First-principles data

AlBNAs [R3m] was studied in LDA, where its ΔE_f equals -0.75 eV per atom.

Sc2GeSnO7 [Cm] was studied in MACE-MPA-0 (machine-learned potential), where its ΔE_f equals -2.62 eV per atom.

Na2TaNbO6 [P4/mmm] was studied in PBEsol, where its ΔE_f equals -2.65 eV per atom.

Within PBEsol, Ga5SbAs6 [P3m1] is found to have a ΔE_f of -0.15 eV per atom.